Q: What does DFT-r2SCAN give for the (110) surface of PdSi3P4 [I-42m] (PdSiP2 termination above Si2P2, from the bulk band edges)?
A: The IP is 5.54 eV.

Task: estimate the DFT-r2SCAN result for the (100) surface of Ta3Sn [Pm-3n] (ending in half a plane of Ta over Ta2Sn).
Answer: γ_surf 2.26 J/m²

Q: What does DFT-r2SCAN give for the (100) surface of Au4Al [P213] (ending in Au over Au, Au and Al)?
A: The work function is 4.96 eV.

Q: What does DFT-r2SCAN give for a dilute Zr impurity in Ti7TaN8 [Fm-3m] (remark: it replaces Ta)?
A: The solution energy at the solubility limit is 0.05 eV and the solute-induced volume change is 2.9 Å³ per solute atom.

Task: estimate the DFT-r2SCAN result for the (001) surface of Sr2ZnTeO6 [C2/m] (a half layer of Zn termination above O, from the bulk band edges).
Answer: conduction band minimum below the vacuum level 2.92 eV

Q: What does DFT-r2SCAN give for a dilute C solute on O's site in RuO2 [P42/mnm] (remark: with a chemical potential of -1.79 eV for the replaced atom)?
A: The heat of solution with respect to the pure elemental solute is 2.42 eV.

Q: What does DFT-r2SCAN give for a random solid solution of (Mn0.75Cr0.25)2B [I4/mcm]?
A: The mixing enthalpy is 1.9 meV per atom, the alloy interaction parameter is 0.015 eV per shared site, the ρ is 7.05 g/cm3 and the relative volume of mixing ΔV_mix/V_Vegard is 2.0 %.

Q: What does DFT-r2SCAN give for the (112) surface of LaAl4 [I4/mmm] (ending in Al over LaAl2)?
A: The perpendicular relaxation of the outermost aluminum atoms away from the slab's central plane is 0.08 Å.

Q: What does r2SCAN+rVV10 with HSE06 band edges give for a vacancy on the Mg sublattice (VMg) in BaMgTe2 [Pnma] (under the most favorable growth conditions for the defect)?
A: The defect formation energy at mid-gap is -0.03 eV.

Q: What does DFT-r2SCAN give for the (11-20) surface of w-boron nitride (BN termination above BN)?
A: The γ_surf is 2.39 J/m².

Task: estimate the DFT-HSE06 result for the Ca-N pair (CaAl–NO) in α-alumina [R-3c] (remark: Ca_Al–N_O(+4) can rearrange into a lower defect; Ca_Al–N_O(+4) may not be converged; the host may rearrange around Ca_Al–N_O(+4)).
Answer: binding energy of the complex (energy released on pairing) for Ca_{Al}^• + N_{O}^••• ⇌ (Ca_{Al}-N_{O})^•••• 2.33 eV

Task: estimate the r2SCAN+rVV10 with HSE06 band edges result for As vacancy in K2GeAs2 [Ibam].
Answer: zero-phonon line for hole capture in charge state -1 0.86 eV, Franck-Condon shift d_FC for capture of a hole by a center of charge -1 0.26 eV, ⟨ħω⟩ (h⁺ capture, initial q = -1) 19 meV, lower bound on the Huang–Rhys factor S for hole capture in charge state -1 13.5, classical activation energy for non-radiative capture of a hole by the defect with charge -1 0.34 eV and emission peak energy for radiative hole capture in charge state -1 0.60 eV

Q: What does r2SCAN+U give for the (010) surface of Fe2O3 [Pna21] (ending in O over half a plane of O and Fe)?
A: The sphere-integrated magnetisation of the outermost iron atoms is 3.64 Bohr magnetons.

Task: estimate the DFT-HSE06 result for a Si-for-Al substitution (SiAl) in Ga3AlSb4 [P-43m].
Answer: transition level ε(+/0) measured from the VBM 1.05 eV and transition level ε(+/0) measured down from the CBM 0.01 eV

Task: estimate the DFT-r2SCAN result for the (001) surface of La8CoRuRh2 [P2/m] (2 La termination above 2 Rh).
Answer: work function 2.48 eV

Q: What does DFT-HSE06 give for the Ca-vacancy pair (CaGa–VN) in wurtzite gallium nitride?
A: The transition level ε(2+/+) measured from the VBM is 0.88 eV, the transition level ε(2+/+) measured down from the CBM is 2.31 eV, the transition level ε(+/0) measured from the VBM is 0.91 eV and the transition level ε(+/0) measured down from the CBM is 2.28 eV.

Q: What does r2SCAN+rVV10 give for Ba2Pt [P-3m1]?
A: The ΔE_f is -0.67 eV atom⁻¹.

Q: What does r2SCAN with HSE06 band edges give for a Li-for-Hg substitution (LiHg) in Hg2(AsO4)F [C2/c] (8f lattice site located at 0.15, 0.39, 0.84) (remark: further charges may be stable)?
A: The number of unpaired spins in charge state 0 is 1 and the number of unpaired spins in charge state -1 is 0.00.

Q: What does r2SCAN with HSE06 band edges give for a Sb-for-Zr substitution (SbZr) in zirconium tetrafluoride [P2_1/c]?
A: The zero-phonon line for hole capture in charge state -1 is 4.11 eV, the Franck-Condon shift d_FC for capture of a hole by a center of charge -1 is 1.60 eV, the ⟨ħω⟩ (h⁺ capture, initial q = -1) is 62 meV, the lower bound on the Huang–Rhys factor S for hole capture in charge state -1 is 25.6, the classical activation energy for non-radiative capture of a hole by the defect with charge -1 is 0.99 eV and the emission peak energy for radiative hole capture in charge state -1 is 2.51 eV.

Task: estimate the r2SCAN+rVV10 result for CaYRh [I4mm].
Answer: energy cost of exfoliation per unit area (ΔE_exf) 90.4 meV/Å², energy of exfoliation 352 meV per atom, Fermi-level DOS of the isolated layer 0.69 per eV per atom, ΔV_vac across the monolayer 0.40 eV and net magnetisation M of the isolated layer 0.56 μB per formula unit

Task: estimate the DFT-HSE06 result for the (001) surface of BaGe(AsO4)2 [C2/m] (a half layer of Ba termination above O, from the bulk band edges).
Answer: IP 5.34 eV

Q: What does DFT-r2SCAN give for the (10-10) surface of sudburyite (palladium antimonide) (Sb termination above 2 Pd)?
A: The γ_surf is 0.74 J/m².

Q: What does DFT-r2SCAN give for a neutral Sr vacancy in SrNi5P3 [Cmcm] (Sr-rich)?
A: The formation energy before relaxation is 3.46 eV and the ΔM_net is 0.0 Bohr magnetons.

Task: estimate the DFT-r2SCAN result for a random solid solution of MoCoB [I4/mcm].
Answer: V/N 10.5 Å3/atom